compound; system; method; remark; binding energy (positive if bound) relative to 2 separate atoms of interstitial H 4.8 Å into the amorphous Al2O3 (Fermi level at the CBM of Al0.25Ga0.75N) [eV]
an O vacancy with added 2 H near the interface of Al2O3 on Al0.25Ga0.75N(0001); 0.8 Å into the amorphous Al2O3 from interface 1, the Ga face, (0001), of Al0.25Ga0.75N against Al2O3; r²SCAN; "one site in one model; not checked against measurements"; 0.70